Simulation summary

Compound  Symmetry  System  Theory  Remark  Result
a-InGaZnO (In:Ga:Zn = 2:1:3)  -  O atom (of a hydroxyl; neighbours Ga at 1.98 Å (which has 4 O), Zn at 2.25 Å (5 O), In at 2.29 Å (6 O); H at 0.975 Å; 0.97 Å from the defect) at interstitial H (charge +1; as a hydroxyl; nearest metals Ga at 2.4 Å, Zn at 2.6 Å, Zn at 2.7 Å, In at 2.7 Å and Ga at 3.0 Å)  LAK ΔSCF on r2SCAN geometries  a learned potential made the glass; without the cell's charged background, about 0.2 eV higher per unit of positive charge  O 1s chemical shift in binding energy, referenced to the average of all O sites in the defect-free film 1.97 eV
bixbyite indium(III) oxide  -  O-site N (N_O), spin magnetic moments of 0 and 1 μB in charge states +5 and +4, respectively  DFT (r2SCAN)  it has rearranged away from the named sites; an unsure charge correction; one charge would lose its carrier to a band; the same atoms are lower as another defect; the host also self-traps holes; such barriers missed their lab check, and real ones can be far lower  height of the crossing point above the initial-state minimum in the configuration coordinate diagram, hole capture at q = +4 0.70 eV
atom of hydrogen bound to the silicon-terminated (10-12) face of NbSi2 already covered with 7.8 CH3 units per square nanometer  -  A = 1.53 nm²  rev-vdW-DF2  this method missed its lab check on clean surfaces; the surface itself rearranges; may include a further rebuilding of the surface  reaction energy of formation from gaseous H2 -0.51 eV; coverage-induced change in adsorption energy from the clean surface (positive if weaker) -0.06 eV
zinc-blende-type ZnS alloyed with Mg at a cation fraction of 16.7%  -  unstressed, disorder represented by a single Zn40Mg8S48 quasirandom cell  HSE06 on r2SCAN+rVV10 geometries  not checked against measurements  ΔE_v relative to wurtzite (anion alignment) -0.01 eV; conduction band edge position relative to the wurtzite conduction band edge, aligned at the anions -0.07 eV
amorphous Ga-Zn oxide (Ga:Zn = 5:1)  -  O atom (bonded to 3 Ga and 1 Zn; 2.90 Å from the defect) at an O vacancy holding two H (charge +2; as one H on metal and a hydroxyl; the missing O was bonded to 3 Ga; nearest metals Ga at 1.8 Å, Ga at 1.8 Å, Ga at 2.5 Å, Ga at 3.3 Å and Ga at 3.4 Å)  DFT (r2SCAN)  not checked against measurements; a learned potential made the glass; without the cell's charged background, about 0.2 eV higher per unit of positive charge; with the core hole its sign may differ  O 1s XPS binding energy shift (initial-state approximation) referenced to the mean of all O sites in the defect-free film 0.37 eV; initial-state O 1s core-level binding energy shift relative to the same atom in the defect-free structure 0.32 eV
gas-phase ligand exchange between ScCl3 and GeH4 to form ScHCl2 and GeH3Cl  -  -  PBE0-D3(BJ)//ωB97X-D3(BJ)  not checked against measurements  molar reaction enthalpy Δ_rH at T = 298 K 155.7 kJ/mol
fluorinated α-Al2O3(0001) with 10.2 F/nm²  -  ligand transfer F* + Zn(CH3)2 → CH3* + ZnF(CH3), which hands CH3 to a top Al atom (originally bonded to 2 O and 2 F), cell area 1.37 nm²  HSE06-D3(BJ)//r2SCAN+rVV10  r2SCAN+rVV10 missed its lab check on barriers; the starting site has a lower form  intrinsic activation energy (relative to the adsorbed reactant) 0.10 eV; TS energy relative to separated reactants -0.57 eV; reverse barrier from the adsorbed products 0.04 eV
amorphous gallium-zinc oxide (1:1 Ga:Zn)  -  Ga atom (neighbours O at 1.84, 1.84 and 1.86 Å; H at 1.61 Å; nearest metal Zn at 2.85 Å; 1.52 Å from the defect) at an O vacancy holding one H (charge +1; as H on metal; the missing O was bonded to 2 Ga and 1 Zn; nearest metals Ga at 1.5 Å, Ga at 2.1 Å, Zn at 2.3 Å, Ga at 3.3 Å and Ga at 3.4 Å)  r2SCAN ΔSCF  not checked against measurements; a learned potential made the glass; without the cell's charged background, about 0.2 eV higher per unit of positive charge  Ga 2p chemical shift in binding energy, referenced to the average of all Ga sites in the defect-free film 0.11 eV
the reaction Rh(C2H4)2(acac)* → Rh(C2H4)(acac)* + C2H4* on Rh(111) precovered with 15.9 Zn per nm²  -  1.57 nm² cell, acac: acetylacetonate  rev-vdW-DF2  -  Rh-C bond length in the transition state (breaking bond) 2.90 angstrom; absolute value of the transition-state imaginary frequency, frozen slab 90 cm^-1; Bader charge on the adsorbate in the transition state (net) -0.52 e; change in forward activation energy on including zero-point energy -0.10 eV
PtSi (platinum silicide)  Pnma, #62  unsupported (100) film with a thickness of 1.68 nm, made, slab of 24 atomic planes cleaved to leave Si 0.96 Å above the underlying Pt plane on each face, conduction along [001] at 300 K  PBEsol + non-self-consistent spin-orbit coupling on rescaled r2SCAN geometries  not checked against measurements  ballistic-limit G/W (chemical potential shift Δμ = -0.2 eV) 5.73 G₀/nm; ballistic-limit G/W (chemical potential shift Δμ = -0.1 eV) 6.17 G₀/nm; ballistic-limit G/W (chemical potential shift Δμ = +0.1 eV) 7.33 G₀/nm; ballistic-limit G/W (chemical potential shift Δμ = +0.2 eV) 7.45 G₀/nm
amorphous Ga-Zn oxide (Ga:Zn = 2:1)  -  Ga atom (bonded to 5 O; 3.60 Å from the defect) at an O vacancy with one H 2.0 Å away (charge -1; as H on metal; the missing O was bonded to 2 Ga and 2 Zn; the metals nearest to the vacant site are Ga at 1.5 Å, Zn at 1.6 Å, Ga at 2.0 Å, Zn at 2.7 Å and Zn at 2.8 Å)  LAK on r2SCAN geometries  such values missed their lab check; a learned potential made the glass; metals trap two of the electrons  NQCC C_Q for Ga-71 -6.7 MHz
the reaction Hf(NH3)I3* → HfI3* + NH3* on Hf/N-terminated HfN(100)  -  -  rev-vdW-DF2  this method missed its lab check  reaction barrier measured from the adsorbed reactant 0.64 eV